Calculated properties

* Rh(CO)(ads) on Rh(211): rev-vdW-DF2 shortest Rh(adsorbate)–Rh(surface) bond length 2.55 Å, d_min(C–Rh), adsorbate C to surface Rh 2.11 Å, d_Rh–C of the adsorbed species 2.04 Å, d_C–O of the adsorbed species 1.19 Å